the (010) Al1 As2 Ga1 surface in Cm (film thickness 7.9 Å) was studied in rSCAN, where its ionization energy equals 5.69 eV.
the (11-20) In1 O4 Sc1 Zn1 surface in R3m (film thickness 3.4 Å) was studied in LDA, where its ionization energy equals 6.35 eV.
the (100) ferroelectric orthorhombic ZrO2 surface (film thickness 10.5 Å) was studied in LDA, where its ionization energy equals 7.61 eV.
the (11-20) Mg3 P2 surface in P-3m1 (film thickness 6.2 Å) was studied in PBE, where its ionization energy equals 4.63 eV.
the (001) Cs1 O2 Sb1 surface in C2/c (film thickness 7.1 Å) was studied in BLYP+D3, where its ionization energy equals 3.71 eV.
Within PBE, the (11-20) Al1 In1 N2 surface in P3m1 (film thickness 10.0 Å) is found to have an ionization energy of 5.26 eV.
Within HSE06@PBE, the (110) surface of β-PtI2 in P21/c (10.3 Å film) is found to have an ionization energy of 5.73 eV.
the (010) Li2 O3 Ti1 surface in C2/c (film thickness 8.6 Å) was studied in revPBE, where its ionization energy equals 6.20 eV.
The (11-20) surface of Ga2AlN3 in P3m1 (9.5 Å film) was studied in RPBE, where its ionization energy equals 5.53 eV.
Within PBE, a sheet of Hf2Se3S is found to have an ionization energy of 5.70 eV.
Within r2SCAN, the (11-20) surface of NaYS2 in R-3m (5.9 Å film) is found to have an ionization energy of 4.71 eV.
Within PBE, the (110) S4 Sn1 Ti1 surface in Imma (film thickness 7.6 Å) is found to have an ionization energy of 6.20 eV.
Within PBEsol, a 2D slab of Bi4 S3 Sb4 Se1 Te8 (remark: doubtful) is found to have an ionization energy of 4.94 eV.
Within PBEsol+D3(BJ), the (10-10) surface of AlIn2Ga3As6 in P31m (18.4 Å film) is found to have an ionization energy of 4.87 eV.
the (10-10) hexagonal CdS surface (film thickness 3.6 Å) was studied in r²SCAN+D4, where its ionization energy equals 5.94 eV. As measured, CdS (P63mc) has an ionisation energy of 7.21 eV.
Within HSE06@PBE, the (001) diamond cubic Si surface in Fd-3m (H-passivated thin film, t = 5.4 Å) is found to have an ionization energy of 5.80 eV.
The (010) surface of GaAl2P2As in Imm2 (11.7 Å film) was studied in PBE, where its ionization energy equals 5.32 eV.
Within HSE06@PBE, the (10-10) Hg1 Se1 surface in P3221 (film thickness 8.7 Å) is found to have an ionization energy of 6.16 eV. As measured, Hg1 Se1 (F-43m) has an ionisation energy of 5.8 eV (photoelectric threshold).
Within PBEsol, the (111) cuprite-type Ag2O surface (film thickness 5.4 Å) is found to have an ionization energy of 5.40 eV.
Within vdW-DF-cx, the (001) surface of alpha-cristobalite SiO2 in P41212 (5.3 Å film) is found to have an ionization energy of 8.10 eV. As measured, SiO2 (amorphous) has an ionisation energy of 9.4 eV.
Within PBEsol, the (11-20) surface of InAlPAs in R3m (4.1 Å film) is found to have an ionization energy of 5.55 eV.
Within PBEsol+D3(BJ), a 2D slab of H2 Li1 N1 O3 in P21/c (2 layers thick) is found to have an ionization energy of 5.63 eV.
Within PBE, a film, in (010) orientation, of Mg1 O4 Zn3 (approximately 8 Å in thickness, {110}-oriented with respect to the parent tetragonal axes) is found to have an ionization energy of 5.88 eV.
A film, in (11-20) orientation, of Al1 Ga1 P1 Sb1 (thickness: approx. 8 Å, indexing: ordered cell, substitution: Bi for outermost Sb) was studied in PBE, where its ionization energy equals 4.76 eV.